First-principles data

revPBE gives Ti$_{3}$CN$_{2}$ in P-3m1 a density of states within about 0.4 eV of the Fermi level of 0.374 states/eV per atom.

DFT-PBEsol predicts that a neutral tellurium-on-scandium antisite defect (TeSc) (12-fold site) in GaSc$_{6}$Te$_{2}$ in P-62m (27-atom cell) has a density of states within about 0.4 eV of the Fermi level of 0.961 states/eV per atom.

DFT-PBEsol gives TiWO$_{4}$ in Cm a density of states within about 0.4 eV of the Fermi level of 0.226 states/eV per atom.

DFT-r2SCAN gives NiCo$_{2}$Si$_{6}$ in P-3m1 a density of states within about 0.4 eV of the Fermi level of 0.221 states/eV per atom.

rev-vdW-DF2 gives a neutral molybdenum vacancy (VMo) (site 1 of 3) in Mo$_{3}$NbS$_{7}$Se in P3m1 (36-atom cell) a density of states within about 0.4 eV of the Fermi level of 0.372 states/eV per atom.

DFT-PBE predicts that PbGe$_{2}$Si$_{3}$C$_{3}$Sn$_{3}$ in Cm has a density of states within about 0.4 eV of the Fermi level of 0.242 states/eV per atom.

DFT-PBEsol predicts that lithium incorporated on the nickel sublattice (LiNi) in L11 CuNi in R-3m (12.5% Li) has a density of states within about 0.4 eV of the Fermi level of 0.819 states/eV per atom.

DFT (LDA) gives TaSi$_{5}$Ge$_{6}$ in P-4m2 a density of states within about 0.4 eV of the Fermi level of 0.335 states/eV per atom.

DFT-PBE predicts that a neutral tin-on-germanium antisite defect (SnGe) (site 6 of 6) in SnGe$_{6}$Si$_{3}$ in R3m (30-atom cell) (remark: doubtful: it relaxed to a cell whose proportions differ from the given one's by over 8%) has a density of states within about 0.4 eV of the Fermi level of 0.071 states/eV per atom.

DFT-r2SCAN predicts that Rh$_{6}$MgAs$_{4}$ in P-6m2 has a density of states within about 0.4 eV of the Fermi level of 0.456 states/eV per atom.

r²SCAN+rVV10 gives Sn2SSeTe2 in P3m1, #156 a density of states within about 0.4 eV of the Fermi level of 0.304 states/eV per atom.

DFT-PBE gives gallium incorporated on the tin sublattice (GaSn) in SnSi$_{2}$Ge$_{3}$ in P3m1 (1 in 4) a density of states within about 0.4 eV of the Fermi level of 0.100 states/eV per atom.